| formula | space group | system | method | ionization potential [eV] |
|---|---|---|---|---|
| Ca₅As₄P₄(010) slab | C2/m | 6.0 Å thick | GGA-PBEsol | 3.4 |
| In₃BiSe(010) slab | P2₁/m | 8.9 Å thick | HISS+SOC | 4.5 |